According to r2SCAN meta-GGA, gadolinium ruthenium oxide (Gd4Ru6O19) in No. 197 has a quadrupole coupling size (Ru) of 132 MHz and a highest NQR line (Ru) of 38.8 MHz.

At the r2SCAN+rVV10 level, cesium sodium neptunium telluride (Cs2Na2NpTe4) in No. 12 shows a quadrupole coupling size (Na) of 0.543 MHz and a highest NQR line (Na) of 0.272 MHz.

At the r2SCAN meta-GGA level, Ca2GaTaO6 in C2/m shows a quadrupole coupling size (Ga) of 3.79 MHz, a highest NQR line (Ga) of 2.18 MHz, a field gradient Vzz (Ta) of 4.37 ×10²¹ V/m², a field gradient's asymmetry (Ta) of 0.98, a quadrupole coupling size (Ta) of 335 MHz and a highest NQR line (Ta) of 64.2 MHz.

At the r2SCAN meta-GGA level, calcium gold zinc silicide (Ca2Au4ZnSi3) in No. 115 shows a quadrupole coupling size (Zn) of 1.15 MHz and a highest NQR line (Zn) of 0.346 MHz.

According to r2SCAN meta-GGA, magnesium hafnium tungsten oxide (MgHfWO6) in No. 102 has a quadrupole coupling size (Hf) of 961 MHz, a highest NQR line (Hf) of 206 MHz, a field gradient Vzz (W) of -10.1 ×10²¹ V/m² and a field gradient's asymmetry (W) of 0.58.

According to r2SCAN meta-GGA, copper aluminum chromium sulfide (CuAlCr4S8) in No. 216 has a quadrupole coupling size (Al) of 0.340 MHz, a highest NQR line (Al) of 0.102 MHz, a field gradient Vzz (Cr) of -0.44 ×10²¹ V/m², a field gradient's asymmetry (Cr) of 0.42, a quadrupole coupling size (Cr) of 1.59 MHz and a highest NQR line (Cr) of 0.819 MHz.

According to r2SCAN+U, strontium chromium fluoride (Sr2CrF6) in No. 136 has a quadrupole coupling size (Cr) of 36.9 MHz and a highest NQR line (Cr) of 18.6 MHz.

At the r2SCAN meta-GGA level, the Mg-Zn-Al compound Mg2Zn15Al2 in No. 166 shows a quadrupole coupling size (Al) of 6.50 MHz and a highest NQR line (Al) of 1.95 MHz.